Within MS0, the neutral Si_Ge defect (site 2 of 2) in CGe3Si4 [Pmm2, no. 25] (32-atom simulation cell) is found to have a calculated highest occupied to lowest unoccupied eigenvalue gap of 0.000 eV.